Calculated properties

trigonal As6HfMoTa4 (space group P3m1) (spin-orbit: if heavy) was studied in Eliashberg theory (on r2SCAN's linear response, with PBEsol's spin-orbit correction), where its superconducting temperature by isotropic Eliashberg theory in r2SCAN, with any correction for spin-orbit coupling equals 0.0 K, its superconducting temperature by anisotropic Eliashberg theory in r2SCAN, with any correction for spin-orbit coupling equals 0.0 K, its electron-phonon coupling λ in r2SCAN, with any correction for spin-orbit coupling equals 0.18, its logarithmic mean energy of the phonons that couple in r2SCAN, with any correction for spin-orbit coupling equals 16.5 meV, its Sommerfeld coefficient γ in r2SCAN, with any correction for spin-orbit coupling equals 6.97 mJ/(mol K²) and its product of λ and the phonons' mean square energy equals 73 meV². Within PBEsol, with HSE06's band energies, GaInO3 II is found to have an acoustic phonons' share of the electrons' resistance, to the nearest 5% of 0.00 %, a momentum relaxation time of electrons of 50 fs, an electron mobility from full matrix elements, along the best axis of 380 cm²/(V s), a size of the Seebeck coefficient with 10¹⁸ electrons per cm³, by that model of 260 μV/K, an electrons' density-of-states mass on HSE06's bands of 0.24 mₑ and an electron mobility in the basal plane, where the crystal is tetragonal, trigonal or hexagonal of 380 cm²/(V s).